| crystal | system | method | remark | log10 of net reaction events per site per second at 150 °C, disregarding competing reactions | log10 of net reaction events per site per second at 250 °C, disregarding competing reactions | log10 of net reaction events per site per second at 350 °C, disregarding competing reactions | log10 of net reaction events per site per second at 450 °C, disregarding competing reactions |
|---|---|---|---|---|---|---|---|
| amorphous Si3N4 with 4.3 NH2 and 4.3 NH per nm² | reaction C5HF6O2* + H2O → Hhfac + OH* at a full inhibitor layer of hexafluoroacetylacetone (enol) (bound by Hhfac + NH2* → C5HO2F6* + NH3; 1.7 per nm²), 1.16 nm² cell, gas at 10 Pa | transition-state theory on ωB97M-V//r2SCAN+rVV10 | r2SCAN+rVV10 missed its lab check on layers' densities and losses; its edge-sharing tetrahedra may be unusually reactive; one patch of a glass that a learned potential made; the slab has a lower form | -12.5 | -10.1 | -8.5 | -7.3 |